Simulation summary

Boltzmann equation in r2SCAN predicts that KY2PS2 in P-3m1 (temperature: 300) has a mean lattice thermal conductivity in r2SCAN at 300 K of 5.8 W/(m K), a lattice thermal conductivity in its worst direction at 300 K by the Boltzmann equation in r2SCAN of 2.91 W/(m K), a ratio of the best direction's lattice thermal conductivity to the worst's at 300 K by the Boltzmann equation in r2SCAN of 2.47, a mean width of the phonons, as a share of their frequency, at 300 K by the Boltzmann equation in r2SCAN of 1.1 % and a share of the lattice thermal conductivity that is tunnelling between modes at 300 K by the Boltzmann equation in r2SCAN of 2 %. HSE06 predicts that CaO₂ in I4/mmm has a calculated band gap of 5.00 eV. r2SCAN gives In2SbTe in P4/mmm a width of the hyperbolic range of photon energy of 0.00 eV, a chroma C* of 2, a lightness L* of 83, a redness a* of -2, a yellowness b* of 0.00 and a least plasma energy over polarisations of 5.82 eV. HSE06 gives BrCl₂Cs in Pnma a calculated least direct gap of 3.94 eV. r2SCAN predicts that kesterite Cu₂Se₄SnZn has a density of 5.63 g/cm³, an energy above competing phases of 6 meV/atom and a cohesive energy of 3.30 eV/atom. As measured, Cu2Se4SnZn (I-4) has a density of 5.689 g/cm³ (tetragonal). r2SCAN+rVV10 predicts that B2 BrTl has a lowest optical vibration of 45 cm⁻¹ and a highest vibration at Γ, with the longitudinal shift of 114 cm⁻¹. PBEsol gives CIr₃Y in Pm3̄m an energy of formation of -0.22 eV per atom. r2SCAN gives K2NiF4-type Rb2ZnF4 in I4/mmm a density of 4.44 g/cm³, an energy above competing phases of -12 meV/atom and a cohesive energy of 3.78 eV/atom.